Simulation summary

ZrFe4P12 (Im-3, no. 204)
functional: r²SCAN
mean Bader effective charge Q_B of Zr: 1.89 e
mean Bader effective charge Q_B of Fe: 0.25 e
mean Bader effective charge Q_B of P: -0.24 e

Tl2Mn3F8 (C2/m, no. 12)
functional: r²SCAN+U
mean Tl Bader volume: 32.8 Å3
mean Mn Bader volume: 10.3 Å3
mean F Bader volume: 16.1 Å3

Pt6Ga8Ge (R-3, no. 148)
functional: r²SCAN
DOS at E_F: 0.19 per eV per atom

TiMo6 (R-3m, no. 166)
functional: r²SCAN
DOS at E_F: 0.46 per eV per atom

Zr6ZnGa5 (Immm, no. 71)
functional: r²SCAN
real relative permittivity (n² − k²) at 633 nm: 1.5
imaginary relative permittivity (2nk) at 633 nm: 19

ordered Ba0.5Sr0.5SnSe2 (P2/m, no. 10)
functional: HSE
calculated energy band gap: 1.55 eV

Ba2Ag2Au15 (R-3m, no. 166)
functional: r²SCAN
formation enthalpy: -0.32 eV per atom

La2YScBi4 (P2/m, no. 10)
functional: HSE
calculated E_g^SOC: 0.00 eV

Ba3Al2P4 (C2/c)
functional: r²SCAN+rVV10
NN Al–P separation: 2.40 Å
NN Ba–P separation: 3.16 Å

Cs2Mo3O10 (C2/c, no. 15)
functional: r²SCAN
EFG tensor eigenvalue V_zz for Cs: 3.75 ×10²¹ V/m²
EFG asymmetry parameter η at the Cs site: 0.98
unsigned quadrupole coupling constant (QCC) of Cs: 0.311 MHz
maximum cesium nuclear quadrupole resonance (NQR) frequency: 0.060 MHz

Cs2Te3 (Cmc21, no. 36)
functional: r²SCAN+rVV10
formation enthalpy: -0.92 eV per atom

Mg3Ga3Sn (P63/m, no. 176)
functional: r²SCAN
ρλ along the worst axis: 14.4 ×10⁻¹⁶ Ω m²

Pr2Pd2O5 (P42/m, no. 84)
functional: HSE
remark: 4f levels left out
calculated energy band gap: 2.88 eV

B19 ZrPd
functional: r²SCAN
EFG tensor eigenvalue V_zz for Zr: 3.28 ×10²¹ V/m²
EFG asymmetry parameter η at the Zr site: 0.35
unsigned quadrupole coupling constant (QCC) of Zr: 13.9 MHz
maximum zirconium nuclear quadrupole resonance (NQR) frequency: 4.09 MHz
EFG tensor eigenvalue V_zz for Pd: 3.01 ×10²¹ V/m²
EFG asymmetry parameter η at the Pd site: 0.70

ordered Y3GeTe1.5Se0.5 (C2/m, no. 12)
functional: r²SCAN+rVV10
reflectance trough wavelength: 410 nm
dip reflectance: 30 %

NaCl-type yttrium arsenide
functional: r²SCAN
interband contribution to ε_2 at 0.5 eV: 0.78
interband contribution to ε_2 at 0.75 eV: 0.20
interband contribution to ε_2 at 1 eV: 5.0
interband contribution to ε_2 at 1.25 eV: 9.9
interband contribution to ε_2 at 1.5 eV: 13
interband contribution to ε_2 at 2 eV: 10